{"formula": "zincblende SiGe", "case": "substitutional Hg on the Si site, chemically ordered alloy, total spin moment of 3 μ_B in the +1 charge state and 2 μ_B in the 0 charge state", "xc": "HSE06 hybrid DFT", "remark": "the spin is unsure", "offset ΔQ of the potential energy curve minima for charge states +1 and 0 [amu^½ Å]": 1.68, "largest shift in atomic position between the relaxed +1 and 0 charge states [Å]": 0.07}
{"formula": "amorphous InGaZnO4 (cooled at 270 K/ps)", "case": "O atom (bonded to 1 Ga and 2 Zn; 2.74 Å from the defect) at an O vacancy holding one H (charge +1; as H on metal; the missing O was bonded to 1 Ga and 3 Zn; nearest metals Ga at 1.8 Å, Zn at 2.1 Å, Zn at 2.3 Å, Zn at 2.8 Å and Zn at 2.9 Å)", "xc": "r2SCAN meta-GGA", "remark": "not checked against measurements; a learned potential made the glass; without the cell's charged background, about 0.2 eV higher per unit of positive charge; with the core hole its sign may differ", "initial-state O 1s core-level binding energy shift relative to the O average in the defect-free film [eV]": -0.29, "ΔE_B(O 1s, initial state) with respect to the same site in the defect-free cell [eV]": 0.23}
{"formula": "B-doped wurtzite AlN with B on 4.17% of cation sites", "case": "fully relaxed, one Al₄₆B₂N₄₈ SQS, uniform switching through the layered hexagonal (P6_3/mmc) structure", "xc": "r²SCAN+rVV10", "ferroelectric polarization P_s along c, half of the total reversal 2P_s [μC/cm²]": 137.1, "average displacement of the anions with respect to the cations [Å]": 1.171, "path-averaged effective charge of an anion [e]": -2.97}
{"formula": "YIrSi₃", "sg": "I4mm", "case": "after r2SCAN structural relaxation", "xc": "LAK", "specific Sharvin conductance, (001) plane [×10¹⁵ S/m²]": 0.369, "specific Sharvin conductance, (100) plane [×10¹⁵ S/m²]": 0.352, "specific Sharvin conductance, (110) plane [×10¹⁵ S/m²]": 0.357, "specific Sharvin conductance, (101) plane [×10¹⁵ S/m²]": 0.371, "specific Sharvin conductance, (111) plane [×10¹⁵ S/m²]": 0.360}
{"formula": "clean Ru(0001) surface", "case": "tricarbonyl(2,3-dimethylbutadiene)ruthenium adsorbed on a full inhibitor layer of 3-hexyne (bound by hexyne → C6H9* + ½ H2; 3.2 per nm²), less one molecule per cell,, slab cell with a surface area of 1.57 nm²", "xc": "rev-vdW-DF2//r²SCAN+rVV10", "remark": "not checked against measurements; the adsorbed precursor has a lower state, perhaps behind a barrier", "E_ads of the molecule (negative = bound) [eV]": -0.46}
{"formula": "N on O's site in amorphous In-Ga-Zn oxide (In:Ga:Zn = 3:1:2)", "case": "at an O site originally bonded to In at 2.08 Å, In at 2.16 Å, In at 2.20 Å, In at 2.28 Å", "xc": "r2SCAN meta-GGA", "remark": "a learned potential made the glass; not checked against measurements, and a related check on crystals missed; one site in one model", "(+/−) level relative to the valence band maximum [eV]": 0.32}
{"formula": "amorphous 1:1:2 indium-gallium-zinc oxide", "case": "In atom (bonded to 6 O; 3.70 Å from the defect) at an O vacancy holding one H (charge +1; as H on metal; the missing O was bonded to 1 In, 1 Ga and 2 Zn; nearest metals Zn at 1.6 Å, In at 2.0 Å, Ga at 2.5 Å, Zn at 3.1 Å and Zn at 3.3 Å)", "xc": "r2SCAN meta-GGA", "remark": "such values missed their lab check, which had only other elements; a learned potential made the glass; includes a lasting rearrangement of the glass", "¹¹⁵In NQCC (C_Q) [MHz]": 98, "electric-field-gradient (EFG) asymmetry η": 0.29}
{"formula": "gaseous Hacnac⁺", "case": "doublet, cation of: 4-methylamino-3-penten-2-one", "xc": "ωB97X-D3(BJ)", "zero-point energy [eV]": 4.451}